First-principles data

GGA-PBE predicts that GdCo2B2 [I4/mmm, #139] has a ΔE_f of -0.55 eV/atom.
r2SCAN+U gives Fe2ThO4 [I4_1/amd, #141] a ΔE_f of -2.48 eV/atom.
r2SCANh predicts that ZrNF [P2_1/c, #14] has a ΔE_f of -2.88 eV/atom.
r2SCAN+rVV10 predicts that Cs2ZnCl2F2 [Cmcm, #63] has a ΔE_f of -2.42 eV/atom.